Calculations on monoclinic La2O4Sr in C2/m with optB88-vdW (remark: doubtful: it includes the strain energy of another functional's geometry) yield a formation energy of -3.42 eV/atom.
Calculations on cubic CuGaSn in F-43m with rev-vdW-DF2 yield a formation energy of -0.03 eV/atom.
With LDA, we obtain for tetragonal Mg2PdY3 in P4/mmm (remark: doubtful: it includes the strain energy of another functional's geometry) a formation energy of -0.34 eV/atom.
Calculations on monoclinic AlLaSe2 in P21 with r2SCAN yield a formation energy of -1.51 eV/atom.
With r2SCAN, we obtain for orthorhombic OSe2Zn3 in Cmc21 a formation energy of -1.04 eV/atom.
Calculations on monoclinic At4La3Se3TeY in Cm with r2SCAN+D3(BJ) yield a formation energy of -1.94 eV/atom.
With LDA, we obtain for hexagonal BFe6Ge2 in P-62m (remark: doubtful: it includes the strain energy of another functional's geometry) a formation energy of -0.21 eV/atom.
Calculations on rhombohedral CGe8Pb in R3m with PET-OMAD-S (machine-learned potential) yield a formation energy of 0.38 eV/atom.
With PET-MAD-S 1.6 (machine-learned potential), we obtain for monoclinic S2SnSr in Cm a formation energy of -1.49 eV/atom.
With mBEEF, we obtain for monoclinic Ag2AuCoO4 in Pm (remark: doubtful: it includes the strain energy of another functional's geometry) a formation energy of -0.45 eV/atom.
Calculations on Al2InP3 in P6322 with vdW-DF3-opt2 yield a formation energy of -0.19 eV/atom.
Calculations on MgHgC4N4S4 in I-4 with r2SCAN+SOC yield a formation energy of -0.12 eV/atom.
With MS0, we obtain for orthorhombic BeTe2Zn in Pmn21 a formation energy of -0.45 eV/atom.
As measured, O2Zr (phase not stated) has a formation enthalpy of -1100.8 kJ/mol (298 K). Calculations on cotunnite-type O2Zr with RPA@r2SCAN yield a formation energy of -3.62 eV/atom.
Calculations on tetragonal BiCaSn2 in P4/mmm with MACE-MPA-0 (machine-learned potential) yield a formation energy of -0.39 eV/atom.
Calculations on orthorhombic Pt2Ta in Cmcm with SevenNet-0 (machine-learned potential) yield a formation energy of -0.76 eV/atom.
Calculations on tetragonal MgPt2ScY in I-4m2 with PET-OMat-S (machine-learned potential) yield a formation energy of -0.95 eV/atom.
With PET-MAD-S 1.6 (machine-learned potential), we obtain for hexagonal AsZr2 in P-62m a formation energy of -1.05 eV/atom.
Calculations on cubic HfMoZn4 in F-43m with r2SCAN yield a formation energy of -0.20 eV/atom.
With PBEsol, we obtain for monoclinic Br4I2Rb2Ti in C2/m a formation energy of -1.52 eV/atom.
With PBEsol+D3(BJ), we obtain for Cd3Zn3S4Te2 in P3m1 (remark: doubtful: it includes the strain energy of another functional's geometry) a formation energy of -0.56 eV/atom.
Calculations on Cs2Ga2SeTe3 in C2 with LDA yield a formation energy of -0.74 eV/atom.
Calculations on tetragonal F4MgTl2 in I4/mmm with HSE06 yield a formation energy of -2.61 eV/atom.
With r2SCAN, we obtain for orthorhombic CuMo in Pmma a formation energy of 0.26 eV/atom.
Calculations on Cd4SnS5 in Imm2 with r2SCAN yield a formation energy of -0.67 eV/atom.
Calculations on rhombohedral Cu3SSbTe3 in R3m with SevenNet-0 (machine-learned potential) yield a formation energy of -0.14 eV/atom.
With PBEsol, we obtain for AgYTe2 in R3m a formation energy of -0.65 eV/atom.
Calculations on hexagonal CuSc3Si2Zn3 in P-62m with PET-MAD-S 1.6 (machine-learned potential) yield a formation energy of -0.63 eV/atom.
With PBEsol, we obtain for tetragonal HgLaOSb in P4/nmm a formation energy of -1.65 eV/atom.
With r2SCAN, we obtain for monoclinic CdMg4S6Zn in P2/m a formation energy of -1.35 eV/atom.
Calculations on tetragonal ordered In0.5Al0.5BN2 in I-4 with PBEsol yield a formation energy of -0.72 eV/atom.
With PBEsol, we obtain for ScAlB2N4 in Pm a formation energy of -1.09 eV/atom.